HSE06 on r²SCAN geometries gives an O atom (bonded to 2 In and 1 Ga; 3.27 Å from the defect) at interstitial H (charge +1; as a hydroxyl; nearest metals In at 2.6 Å, Ga at 2.6 Å, In at 2.7 Å, Ga at 2.8 Å and In at 2.8 Å) in In-Ga-Zn oxide (amorphous, 2:1:1 metal atomic ratio) (remark: such values missed their lab check; a learned potential made the glass) an oxygen-17 quadrupolar coupling C_Q of 3.64 MHz.